| Crystal | Symmetry | Case | Functional | Remark | Result |
|---|---|---|---|---|---|
| SrYCuSe2S | Cmcm | at 300 K | r2SCAN meta-GGA | - | frequency at 50% cumulative lattice thermal conductivity 46 1/cm; frequency at 90% cumulative lattice thermal conductivity 135 1/cm |
| Sr2AgCuO4 | P4/mmm | electrons | r2SCAN + spin-orbit coupling | The undoped crystal's own electrons and holes change the coefficient by 10 μV/K or more up to 10²¹ per cm³ at 300 K, up to 10²¹ at 600 K and up to 10²¹ at 900 K, and the second set's often at heavier doping and lower temperature too. Those values, of which some even have their sign reversed, hang on the overlap, and on giving electrons and holes the same relaxation time. r2SCAN can close a real gap. HSE06 gives these bands no gap | thermopower at 300 K for a doping level of 1e+18 cm⁻³ 7 μV K⁻¹; thermopower at 300 K for a doping level of 1e+19 cm⁻³ 7 μV K⁻¹; thermopower at 300 K for a doping level of 1e+20 cm⁻³ 7 μV K⁻¹; thermopower at 300 K for a doping level of 1e+21 cm⁻³ 9 μV K⁻¹ |
| Bi2MgHfO6 | R3, No. 146 | for T = 300 K | r2SCAN meta-GGA | - | phonon thermal conductivity along the a axis 2.5 W m-1 K-1; b-direction phonon thermal conductivity k_ph 2.5 W m-1 K-1; κ_ph ∥ c 2.6 W m-1 K-1 |
| SmB3O6 | C2/c | at 600 K | r2SCAN meta-GGA | - | frequency at 50% cumulative lattice thermal conductivity 152 1/cm; frequency at 90% cumulative lattice thermal conductivity 847 1/cm |
| L12 TiIr3 | - | for T = 600 K | r2SCAN meta-GGA | metallic, and in good metals electrons carry most of the heat; by r2SCAN, their part is 55 W/(m K) at 300 K; the lattice part leaves out scattering by electrons, so may be too high | phonon thermal conductivity (κ_ph) 7.4 W m-1 K-1; isotopically pure lattice thermal conductivity 7.5 W m-1 K-1; phonon thermal conductivity κ_ph in grains of size 100 nm 5.4 W m-1 K-1; thermal diffusivity of the lattice 2.6 mm²/s; isochoric heat capacity per unit volume 2.86 MJ/(m³ K); specific-heat-weighted anharmonic phonon linewidth in percent of frequency 1.7 |
| MgIn2P2 | P63/mmc, No. 194 | for T = 300 K | r2SCAN meta-GGA | metallic, and in good metals electrons carry most of the heat; the lattice part leaves out scattering by electrons, so may be too high | phonon thermal conductivity along the a axis 2.3 W m-1 K-1; b-direction phonon thermal conductivity k_ph 2.3 W m-1 K-1; κ_ph ∥ c 3.0 W m-1 K-1 |
| K2Sn2O3 | I213, No. 199 | - | r2SCAN meta-GGA | - | specific heat capacity at constant volume c_V (T = 298 K) 0.425 J/g·K |
| Al2SeO6 | Pnnm, No. 58 | for T = 300 K | r2SCAN meta-GGA | - | phonon thermal conductivity (κ_ph) 27 W m-1 K-1; isotopically pure lattice thermal conductivity 28 W m-1 K-1; phonon thermal conductivity κ_ph in grains of size 100 nm 15 W m-1 K-1; thermal diffusivity of the lattice 9.6 mm²/s; isochoric heat capacity per unit volume 2.82 MJ/(m³ K); specific-heat-weighted anharmonic phonon linewidth in percent of frequency 0.75 |